* vacuum-separated ZrO2 (-111) slab containing 5 cation layers and constructed from the monoclinic structure (space group P21/c), 1 O per face in a 44 Å² surface unit cell, each replaced with 2 F: r2SCAN+rVV10 (remark: not checked against measurements) average surface M–O_4c bond length 2.19 Å, mean Bader charge of 4-coordinate oxygen at the surface -1.35 e
* free-standing (111) slab of polar orthorhombic (Pca21) Hf0.5Zr0.5O2 with 5 cation layers, polar axis [001], Hf planes alternating with Zr planes, O → 2 Cl substitution at a coverage of 1 per 45 Å² on each surface: r2SCAN+rVV10 (remark: not checked against measurements; it may have no barrier to the lower form; only metastable) average bond length d_avg of O coordinated to 4 metal atoms at the surface with negative polarization charge 2.16 Å, Bader charge averaged over O atoms bound to 4 cations on the face with negative polarization charge -1.33 e
* vacuum-separated HfO2 (100) slab containing 6 cation layers and constructed from the monoclinic structure (space group P21/c), 1 O per face in a 27 Å² surface unit cell, each replaced with 2 Cl: r2SCAN+rVV10 (remark: not checked against measurements) average surface M–O_4c bond length 2.20 Å, mean Bader charge of 4-coordinate oxygen at the surface -1.36 e
* isolated ZnO(110) slab of 9 cation planes built from the B1 (Fm-3m) phase, clean surface: r2SCAN+rVV10 (remark: not checked against measurements) average surface M–O_4c bond length 2.08 Å, mean Bader charge of 4-coordinate oxygen at the surface -1.23 e
* isolated MgO(110) slab of 10 cation planes built from the B1 (Fm-3m) phase, clean surface: r2SCAN+rVV10 (remark: not checked against measurements) average surface M–O_4c bond length 2.06 Å, mean Bader charge of 4-coordinate oxygen at the surface -1.64 e